Calculated properties

## amorphous InGaZnO4 with 6.9 OH per nm², surface Ga atom (bonded to 4 O, and to Cl of the adsorbate; 2.0 Å below the adsorbate-free surface's top heavy atom) beside reacted SiCl4 (split into Cl3Si (on O) and Cl (on Ga)), coverage 0.86 per nm²
PBEsol ΔSCF on r2SCAN+rVV10 geometries results
remark: its lab check passed, but had no case like this; one small patch, and a learned potential made the glass; the surface is metastable, as it has a lower form; its calibration, in a metal, may not carry over; other products may be lower
core-level Ga 2p3/2 binding energy (from the vacuum level of the adsorbate-free surface, calibrated to one measured line): 1121.76 eV

## bare GaN (10-10) substrate, surface Ga atom (bonded to 3 N, and to O of the adsorbate; level with the adsorbate-free surface's top heavy atom) beside intact adsorbed EtOH, θ = 1.01 nm⁻²
HSE06 ΔSCF on r2SCAN+rVV10 geometries results
remark: its lab check passed, but had no case like this; its calibration, in a metal, may not carry over; at best metastable, as a reacted form is lower
core-level Ga 2p3/2 binding energy (from the vacuum level of the adsorbate-free surface, calibrated to one measured line): 1121.85 eV